First-principles data

H2S5 (hydrogen pentasulfide) in C2/c by r2SCAN+D4 => compression modulus 8 GPa
Sc6Co16Si7 in Fm-3m by r²SCAN => ΔHf -0.54 eV per atom
La3Co2Ga3 in C2/m by PBEsol => D_calc 7.37 g cm⁻³, energy relative to competing phases 9 meV per atom, DOS at EF 0.57 per eV per atom
olivine MnFeSiO4 by r2SCAN+U+rVV10 => compression modulus 140 GPa
Sr2HfS4 in Pbca by r2SCAN+rVV10 => magnetic moment per atom 0.00 μ_B/atom
Mn2Co3Al(100) surface in Cmmm by r²SCAN => work function φ 4.49 eV
orthorhombic silicon(IV) sulfide(110) surface by r²SCAN => γ_surf 0.03 J/m2
Fe21Al2B6(110) surface in Fm-3m by r²SCAN => γ_surf 2.50 J/m2